According to PET-OMAD-S (machine-learned potential), NbVRu3Sn2 [R3m, no. 160] has an elastic constant C44 of 80.66 GPa, a Poisson's ratio (Hill average) of 0.324, a longitudinal speed of sound in a polycrystal of 5.510 km/s, a transverse speed of sound in a polycrystal of 2.813 km/s and an elastic Debye temperature of 368.4 K.